compound & space group & case & functional & remark & result \\
\hline
clean Ge(111) 2×2 surface with Ge adatoms & - & reaction GeH3SiH3(g) → GeH2SiH3* + H* (dissociative adsorption; GeH2SiH3 goes to the Ge rest atom and H to the Ge adatom) at an adatom and the nearest rest atom (bare Ge and bare Ge), 1.66 nm² simulation cell & rev-vdW-DF2//r²SCAN+rVV10 & not checked against measurements & pre-reaction adsorption energy, negative when bound -0.36 eV; reaction energy ΔE, separated reactants → product -0.90 eV \\
rearranged hydroxyl-terminated (OH) hexagonal La2O3(0001) slab after HCl adsorption at 5.0 molecules nm⁻² & - & in-plane supercell area: 1.20 nm2 & r²SCAN+rVV10 & a rebuilt layer, which a real surface needn't reach & mean Bader charge on the unmodified surface, lifted La bonded to 1 added Cl 2.17 e; mean Bader charge after the modification, lifted surface La bonded to 1 Cl of the added atoms 2.21 e; mean interatomic distance r(La–O) in the unmodified structure for back bonds that remain intact when surface La binds 1 added Cl and is lifted 2.557 Å; mean interatomic distance r(La–O) in the modified structure for intact back bonds of outward-displaced surface La coordinated by 1 added Cl 2.481 Å \\
α-Al2O3 & R-3c & Ga on Al's site next to a vacancy of O, charge -1, spin 1/2, about C1 symmetry, nucleus: O with 3 Al at 1.75 to 1.85 Å, 2.56 Å from the atom with the most spin & r²SCAN on HSE06 geometries & in a test radical the isotropic part was over 25% off the all-electron value & a_iso(¹⁷O) -103 MHz; ¹⁷O dipolar hyperfine coupling T (A∥ = a_iso + 2T) -11.7 MHz \\
Rh in place of one Si atom 4.9 Å below the Ni/Si-terminated NiSi(111) surface & - & axes b < a < c & BEEF-vdW on rescaled rev-vdW-DF2 geometries & the same calculation in rev-vdW-DF2 missed its lab check on pure metals & Rh_Si defect formation energy with chemical potentials from solid Rh and solid Si 1.43 eV \\